formula; symmetry; method; result
Hf3ScN5; Cm; an optimally tuned hybrid with spin-orbit coupling; calculated band gap Eg 1.96 eV
Mg3Tb2La3; Pn-3m; DFT (PBE); "shear modulus μ 11 GPa; E-modulus 31 GPa"
Sc2WB6; R-3m; DFT (PBE); cell volume per atom 9.3 Å³ per atom
Li2Co2S3O12; C2; r²SCAN+U; cell volume per atom 13.1 Å³ per atom